Q: What does r²SCAN+U give for the trirutile nickel antimonate (001) surface (outermost layer a half-occupied layer of NiO$_2$, subsurface SbO$_2$)?
A: The sphere-integrated magnetic moment of the topmost nickel atoms is 1.58 μB.

Task: estimate the r2SCAN result for Ho$_4$DySm$_3$ (Pmn2$_1$).
Answer: shortest Ho–Ho bond length 3.55 Å, shortest Dy–Ho distance 3.56 Å and shortest Sm–Ho distance 3.57 Å

Q: What does r²SCAN with HSE06 band edges give for Mg substituting for Al in Al$_2$GeSe (I$\bar{4}$2d)?
A: The unpaired electron count at charge +1 is 0.00, the unpaired electron count at charge 0 is 1 and the unpaired electron count at charge -1 is 0.00.

Task: estimate the r2SCAN result for an excess electron self-trapped as a small polaron in magnesium orthosilicate (Cmc2$_1$).
Answer: energy gain upon self-trapping 0.50 eV, trap level below the conduction band edge 3.47 eV and distortion energy E$_{dist}$ 2.97 eV

Task: estimate the r2SCAN result for the IrSrSi$_2$ (010) surface (Cmcm) (outermost layer a half-occupied layer of Sr, subsurface Si).
Answer: work function Φ 2.2 eV

Q: What does r2SCAN give for the (100) surface of pyrite-type PtP2 (Pa-3) (ending in P over Pt, from the bulk band edges)?
A: The electron affinity is 4.5 eV.

Q: What does r2SCAN give for the NpAsS (010) surface (P2$_1$/m) (outermost layer NpAsS, subsurface NpAsS)?
A: The surface formation energy is 1.1 J/m².

Q: What does r²SCAN with HSE06 band edges give for interstitial Mo in Pr2MoB2O9 (P-1) (remark: further charges may be stable; 4f levels left out)?
A: The E(-/2-) - E$_{VBM}$ is 4.51 eV and the E$_{CBM}$ - E(-/2-) is 0.22 eV.

Task: estimate the r2SCAN result for the Al$_{22}$Mo$_5$ (110) surface (Fdd2) (outermost layer Mo (out of MoAl), subsurface 2 Al (out of 5 Al), 2 Al (out of MoAl$_3$), Mo (out of MoAl$_3$), 3 Al, a half-occupied layer of Al and 2 Mo and, on the other side, outermost layer a half-occupied layer of Al, subsurface 3 Al (out of MoAl$_3$), MoAl (out of MoAl$_3$), Al, 3 Al (out of 5 Al), Al (out of MoAl) and MoAl).
Answer: mean surface excess energy per unit area 1.82 J/m² and directionally averaged mean tensile surface stress f 3.1 N/m

Task: estimate the r2SCAN result for Si migration by the vacancy mechanism in SnO2 (P42/mnm) (rutile, on Sn's site, paired with a vacancy of Sn, charge -4).
Answer: migration barrier E$_m$ in the [0 0 1] direction 2.14 eV, peak energy of the highest guest-atom jump 2.13 eV and upper bound to the energy barrier for migration in three dimensions 2.54 eV

Task: estimate the HSE06 result for P substituting for Si paired with a Si-on-N antisite in beta-silicon nitride (remark: P_Si–Si_N(0) can rearrange into a lower defect; P_Si–Si_N can rearrange into a lower defect).
Answer: pairing energy (P$_{\mathrm{Si}}^{•}$ + Si$_{\mathrm{N}}$′ ⇌ (P$_{\mathrm{Si}}$-Si$_{\mathrm{N}}$)$^{×}$, isolated defects minus complex) 2.82 eV

Task: estimate the r²SCAN with HSE06 band edges result for Al substituting for Zn in BaZn$_2$P$_2$O$_8$ (P2$_1$/c) (at (0.09, 0.68, 0.06) on a 4e lattice site).
Answer: unpaired electron count at charge +1 0.00, unpaired electron count at charge 0 1 and unpaired electron count at charge -1 0.00